DFT results

We ran PET-OMat-S (machine-learned potential) on an Au-on-Pd substitution in SrPd2Ge2 (I4/mmm) (1 in 10) and found that its substitution energy E_sub is 0.55 eV.